adsorbate-free Au(111) surface, ordered monolayer of the carboxylic acid C13H10O2 (R-COOH → RCOO* + ½ H2, R = biphenyl-4-yl), 3.43 molecules per nm², 1 per cell by rev-vdW-DF2 (remark: this kind of calculation missed its lab check; such changes were mostly too negative; without the herringbone reconstruction) -> change in work function on coating -0.65 eV